First-principles data

When ordered Hf0.5Zr0.5SSe in P2/m is calculated with PBE+D3(BJ), the mean electron effective mass is 0.40 electron masses. When InGaScAlO6 in Cm is calculated with PBE, the mean electron effective mass is 0.33 electron masses. When an ultrathin sheet of 3R-gallium monoselenide (1 layer) is calculated with r2SCAN+D3(BJ), the mean electron effective mass is 0.17 electron masses. We ran PBEsol on SnGeSi2O8 in P3 and found that its mean electron effective mass is 0.57 electron masses. When ordered Mg0.5Zn0.5GeO3 in R3 is calculated with PBE, the mean electron effective mass is 0.27 electron masses. We ran PBE+D3(BJ) on SnPb3Ge2P6 in P31m (remark: doubtful: the gap is so narrow that the bands may be inverted) and found that its mean electron effective mass is 0.31 electron masses. When an ultrathin sheet of ordered Hf0.5Ti0.5S2 in P2/m (2 layers) is calculated with PBE+D3(BJ) (remark: doubtful), the mean electron effective mass is 0.46 electron masses. We ran non-SCC DFTB+LJ (tight binding) on an ultrathin sheet of rhombohedral moly disulfide (3 layers) and found that its mean electron effective mass is 0.60 electron masses.